{"compound": "InGaZnO₄ in the amorphous phase", "system": "Ga atom (bonded to 4 O; 3.00 Å from the defect) at an O vacancy (charge 0; the missing O was bonded to 1 In and 2 Zn; nearest metals Zn at 1.9 Å, In at 1.9 Å, Zn at 2.3 Å, Ga at 2.8 Å and Ga at 3.0 Å)", "method": "r2SCAN", "remark": "not checked against measurements; a learned potential made the glass; with the core hole its sign may differ", "initial-state ΔBE(Ga 1s) vs. the Ga mean in the defect-free film [eV]": 0.12, "ΔEB(Ga 1s, initial state) with respect to the same site in the defect-free cell [eV]": -0.02}